{"formula": "MgO", "sg": "Fm-3m", "case": "Li on Mg's site next to Li on Mg's site, charge -1, spin 1/2, about C2v symmetry, nucleus: Li with 5 O at 2.02 to 2.19 Å, part of the defect, 2.33 Å from the atom with the most spin, mean of 2 alike", "xc": "PBEsol on HSE06 geometries", "remark": "HSE06, which gave the structure, may spread the hole too far", "isotropic HFCC of ⁷Li [MHz]": -2.04, "axial component b of the ⁷Li hyperfine tensor (A∥ = A_iso + 2b) [MHz]": 0.90, "CQ(⁷Li) [MHz]": -0.01, "net unpaired spin inside the atomic Voronoi polyhedron [electrons]": 0.000}
{"formula": "monoclinic Ga2O3", "case": "(F_O + Li_Ga) complex, charge +2, spin 3/2, on the Ga site with 4 O at a mean 1.84 Å and the O site with 4 Ga at a mean 2.01 Å, about Cs symmetry, nucleus: Li with 1 F at 1.79 Å and 3 O at 1.88 to 1.89 Å, part of the defect, 1.88 Å from the atom with the most spin", "xc": "PBEsol on HSE06 geometries", "remark": "the ground state is unsure", "isotropic HFCC of ⁷Li [MHz]": -2.82, "axial component b of the ⁷Li hyperfine tensor (A∥ = A_iso + 2b) [MHz]": -0.67, "CQ(⁷Li) [MHz]": -0.08, "net unpaired spin inside the atomic Voronoi polyhedron [electrons]": -0.005}